Calculated properties

At the CCSD(T)//ωB97X-D3(BJ) level, gaseous Ni(CO)2 (name: dicarbonylnickel) (remark: spin-contaminated) shows an adiabatic electron affinity (AEA) of 0.38 eV.